DFT results

r2SCAN+rVV10 predicts that the reaction Al-O + H2O → Al-OH + H-O of one molecule with one Al-O bond in amorphous phase of HfAl₂O₅ (at one 1.77 Å bond picked as typical, with the attacked Al bonded to 4 O, and the leaving O to 2 Al and 1 Hf at angles of 113° and 142° to the bond, before the molecule comes) (remark: a learned potential made the glass) has a Bader charge of the attacked Al of 2.48 e and a Bader charge of the leaving O of -1.57 e.